DFT results

compound	symmetry	functional	remark	energy of formation [eV per atom]
MgAl$_{2}$Se$_{4}$	R$\bar{3}$m	r2SCAN+D3(BJ)	-	-1.13
TaNi$_{5}$	Cmmm	HSE06	-	-0.12
ZrSnPtSe$_{6}$	Cm	HSE06+D3(BJ)	-	-0.79
In$_{3}$AlAs$_{3}$Sb	R3m	r²SCAN	-	-0.34
HfMoGe$_{4}$	C2/m	r²SCAN	-	-0.18
Hf$_{2}$NiAl$_{3}$	R$\bar{3}$m	GGA-PBEsol	-	-0.54
YZn$_{4}$Ag	F$\bar{4}$3m	LDA	-	-0.27
InNiSb	F$\bar{4}$3m	MACE-MPA-0 (machine-learned potential)	-	-0.16
Pt2RhZn	Pmm2	rMS-RPBEl	-	-0.20
Sc5FeS6	P-31m	GGA-PBEsol	not the ground state	-1.72
Mo$_{4}$PdSi$_{5}$	P4/mmm	MS-B86bl	doubtful: it includes the strain energy of another functional's geometry	-0.15
Cu₂ScAlS₃Se	P1	GGA-PBEsol	-	-0.95